DFT results

At the r2SCAN level, the Cu2La(110) surface (space group I4_1/amd) (12.7 Å thick) shows an average nearest-neighbour interatomic distance of 2.616 Å, a film thickness measured between the outermost atomic centers of 11.10 Å and a minimum nearest-neighbour distance of 2.394 Å. According to TPSS, a neutral Si vacancy (site 2 of 3) in SnSi9 (space group I-4) (30-atom cell, Sn-rich) (remark: doubtful: it includes the strain energy of another functional's geometry) has a defect formation enthalpy ΔHf of 2.86 eV.